Simulation summary

When LaPSb2 (Pm) is calculated with r²SCAN+rVV10, the imaginary part of the dielectric constant due to interband transitions at 3 eV is 16 and the imaginary part of the dielectric constant due to interband transitions at 5 eV is 9.8.

When NbTi6Zn (P4/mmm) is calculated with DFT-r2SCAN, the C11 is 122 GPa, the C12 is 90.7 GPa, the C13 is 89.9 GPa, the C33 is 138 GPa, the C44 is 57.9 GPa and the C66 is 36.4 GPa.